Simulation summary

Compound & Space group & Case & Method & Remark & Result \\
\hline
MnNi$_6$Zn & P-6m2, No. 187 & neutral vacant nickel site (site 2 of 2), 24-atom supercell & GGA-PBEsol & - & DOS within ~0.4 eV of E$_F$ 1.173 states/eV per atom; spin polarization near the Fermi level -13.90 %; total magnetic moment per cell 16.33 μ_B; largest local magnetic moment (spin contribution) 3.122 μ_B \\
InGa4PSb4 & R3m & neutral In-on-Sb antisite (site 2 of 4), 30-atom cell & r²SCAN & - & DOS within ~0.4 eV of E$_F$ 0.202 states/eV per atom \\
HfMoSi & P31m, No. 157 & tantalum incorporated on the molybdenum sublattice, 1 out of 9 & HSE06 & - & DOS within ~0.4 eV of E$_F$ 0.572 states/eV per atom \\
SrAu$_6$Ga$_4$ & P-6m2, No. 187 & - & LDA & - & DOS within ~0.4 eV of E$_F$ 0.332 states/eV per atom \\
V$_3$Al & P4/mmm, No. 123 & tantalum incorporated on the vanadium sublattice (9-fold site), 16.7% Ta-doped & LDA & - & DOS within ~0.4 eV of E$_F$ 0.804 states/eV per atom \\
Ca$_3$FeN$_3$ & P6$_3$/m, No. 176 & neutral calcium self-interstitial, 28-atom supercell & r2SCAN+rVV10 & - & DOS within ~0.4 eV of E$_F$ 0.131 states/eV per atom; total magnetic moment per cell 0.001 μ_B; largest local magnetic moment (spin contribution) 2.954 μ_B \\
InSnSe$_3$ & P-1, No. 2 & neutral vacant selenium site (next to 2 In and 1 Sn), 30-atom supercell & r²SCAN & doubtful: the average over energy may be far from the value at the Fermi level itself, and can even change the other way & DOS within ~0.4 eV of E$_F$ 0.156 states/eV per atom \\
Nb$_2$CSe$_2$ & P-3m1, No. 164 & nitrogen incorporated on the carbon sublattice, 25% N-doped & r2SCAN+D3(BJ) & - & DOS within ~0.4 eV of E$_F$ 0.241 states/eV per atom \\
TaSn$_3$S$_8$ & P2/m, No. 10 & chlorine incorporated on the sulfur sublattice (site 1 of 4), 1 out of 16 & r²SCAN & - & DOS within ~0.4 eV of E$_F$ 0.287 states/eV per atom \\
4H(b)-tantalum(IV) selenide & - & ruthenium incorporated on the tantalum sublattice (site 2 of 2), 1 out of 12 & optB88-vdW & - & DOS within ~0.4 eV of E$_F$ 0.405 states/eV per atom \\
Nb4Pt & Fmmm & - & r2SCAN+SOC & - & DOS within ~0.4 eV of E$_F$ 0.974 states/eV per atom \\
Zr$_6$NO$_2$ & Pnnm, No. 58 & - & vdW-DF2 & - & DOS within ~0.4 eV of E$_F$ 0.607 states/eV per atom \\
Rh$_2$NiZn$_3$ & P-3m1, No. 164 & aluminum incorporated on the zinc sublattice (next to 1 Ni, 7 Rh and 6 Zn), 1 out of 18 & r²SCAN & - & DOS within ~0.4 eV of E$_F$ 0.388 states/eV per atom \\
Cr3Ge & Pm-3n & Co substituting for Ge, 1 in 8 & GGA-PBEsol & - & DOS within ~0.4 eV of E$_F$ 0.807 states/eV per atom \\
Hf$_4$TaSe$_5$Te$_5$ & P3m1, No. 156 & bismuth incorporated on the hafnium sublattice (site 4 of 4), 1 out of 12 & rVV10 & - & DOS within ~0.4 eV of E$_F$ 0.340 states/eV per atom \\
skutterudite EuFe$_4$Sb$_{12}$ & - & neutral interstitial oxygen, 34-atom supercell & GGA-PBEsol & not the ground state & DOS within ~0.4 eV of E$_F$ 0.846 states/eV per atom; spin polarization near the Fermi level 53.97 %; total magnetic moment per cell 10.23 μ_B; largest local magnetic moment (spin contribution) 6.794 μ_B \\
ruthenium oxide (RuO$_2$) & P4$_2$/mnm, No. 136 & - & HSEsol & - & DOS within ~0.4 eV of E$_F$ 0.227 states/eV per atom \\
Ta$_2$Ga & I4/mmm, No. 139 & - & WC & - & DOS within ~0.4 eV of E$_F$ 0.797 states/eV per atom \\
Hf2Pt9Bi & P4/mmm & neutral Pt vacancy (site 2 of 4), 24-atom cell & HSE06 & - & DOS within ~0.4 eV of E$_F$ 0.299 states/eV per atom \\
CaCo$_3$V$_4$O$_{12}$ & Im-3, No. 204 & chlorine incorporated on the oxygen sublattice, 1 out of 24 & r²SCAN & doubtful & DOS within ~0.4 eV of E$_F$ 0.287 states/eV per atom \\
Ba$_2$Au$_3$Ge & Pmm2, No. 25 & palladium incorporated on the gold sublattice (next to 3 Au), 8.33% Pd-doped & HSE06 & - & DOS within ~0.4 eV of E$_F$ 0.408 states/eV per atom \\
MgLaSn & P4/nmm, No. 129 & neutral vacant lanthanum site, 24-atom supercell & HSE12s & - & DOS within ~0.4 eV of E$_F$ 0.545 states/eV per atom \\
Mg$_4$CuGa & I422, No. 97 & indium incorporated on the magnesium sublattice, 1 out of 16 & r²SCAN & - & DOS within ~0.4 eV of E$_F$ 0.351 states/eV per atom \\
YNiAl$_5$ & P4/mmm, No. 123 & - & MS-PBEl & - & DOS within ~0.4 eV of E$_F$ 0.325 states/eV per atom \\
BaFeNiP$_2$ & Imm2, No. 44 & europium incorporated on the barium sublattice, 1 out of 6 & r²SCAN & - & DOS within ~0.4 eV of E$_F$ 0.592 states/eV per atom; spin polarization near the Fermi level 13.72 %; total magnetic moment per cell 6.944 μ_B; largest local magnetic moment (spin contribution) 6.898 μ_B \\
Nb$_3$B$_4$ & C2/m, No. 12 & hafnium incorporated on the niobium sublattice (7-fold site), 1 out of 15 & r²SCAN & - & DOS within ~0.4 eV of E$_F$ 0.273 states/eV per atom \\
dimagnesium silicide (Mg$_2$Si) & Pnma, No. 62 & cadmium incorporated on the magnesium sublattice (13-fold site), 1 out of 32 & r²SCAN & - & DOS within ~0.4 eV of E$_F$ 0.180 states/eV per atom \\
Hf$_6$CoZn$_2$ & P-62m, No. 189 & - & r²SCAN & - & DOS within ~0.4 eV of E$_F$ 1.067 states/eV per atom \\
NiIn$_6$ & P4/mmm, No. 123 & lead incorporated on the indium sublattice (site 3 of 3), 1 out of 24 & HSE06 & - & DOS within ~0.4 eV of E$_F$ 0.415 states/eV per atom \\
Ti3Se4 & P63/m & Ge substituting for Ti, 1 in 12 & r²SCAN & - & DOS within ~0.4 eV of E$_F$ 0.631 states/eV per atom \\
CaYAuSn & F-43m, No. 216 & zirconium incorporated on the calcium sublattice, 25% Zr-doped & HSE06 & - & DOS within ~0.4 eV of E$_F$ 0.472 states/eV per atom \\
Ti$_6$Ir$_7$Al$_{16}$ & Fm-3m, No. 225 & - & r2SCAN+D3(BJ)-ATM+SOC & doubtful & DOS within ~0.4 eV of E$_F$ 0.502 states/eV per atom \\